Calculated properties

TaScSr2O6 (No. 123) by SevenNet-0 (machine-learned potential) => Voigt–Reuss–Hill shear modulus 86.90 GPa, VRH Young's modulus 218.4 GPa, elastic constant C11 252.9 GPa, elastic constant C12 103.4 GPa, elastic constant C13 82.08 GPa, elastic constant C33 306.6 GPa
HgCd4S4Te (No. 44) by Stillinger-Weber (force field) => Voigt–Reuss–Hill shear modulus 31.10 GPa, VRH Young's modulus 79.20 GPa, νH 0.274, longitudinal wave velocity of the polycrystalline aggregate 4.194 km/s, transverse elastic wave velocity in the polycrystal 2.341 km/s, Debye temperature ΘD from the average sound velocity 260.2 K
InVAsF6 (No. 143) by PBEsol => Voigt–Reuss–Hill shear modulus 5.91 GPa, VRH Young's modulus 15.18 GPa, elastic constant C11 48.07 GPa, elastic constant C12 25.39 GPa, elastic constant C13 3.83 GPa, elastic constant C33 4.85 GPa
GaCd2LiS4 (No. 121) by SevenNet-0 (machine-learned potential) => Voigt–Reuss–Hill shear modulus 16.97 GPa, VRH Young's modulus 44.81 GPa, elastic constant C11 54.86 GPa, elastic constant C12 32.51 GPa, elastic constant C13 35.75 GPa, elastic constant C33 56.93 GPa